Simulation summary

MgPaUO6 [P-31c]
functional: r2SCAN
electrons per atom (filled shells, U 5f): 2.6
band centre from the valence band top (filled shells, U 5f): -2.09 eV
electrons per atom (filled shells, O 2p): 4.7
band centre from the valence band top (filled shells, O 2p): -3.74 eV

KSbP2Se6 [P21]
functional: r²SCAN+rVV10
electrons per atom (filled shells, K 3p): 6.0
band centre from the valence band top (filled shells, K 3p): -12.91 eV
electrons per atom (filled shells, Sb 5s): 1.9
band centre from the valence band top (filled shells, Sb 5s): -8.06 eV
electrons per atom (filled shells, Sb 5p): 2.4
electrons per atom (filled shells, P 3p): 3.0

C10H12MoO2S4 [P-1]
functional: r²SCAN+rVV10
electrons per atom (filled shells, O 2p): 4.4
band centre from the valence band top (filled shells, O 2p): -6.72 eV
electrons per atom (filled shells, S 3p): 4.1
band centre from the valence band top (filled shells, S 3p): -2.85 eV

Cs3Mn2Cl2F5 [I4/mmm]
functional: r²SCAN+U
electrons per atom (filled shells, F 2p): 5.8
band centre from the valence band top (filled shells, F 2p): -2.86 eV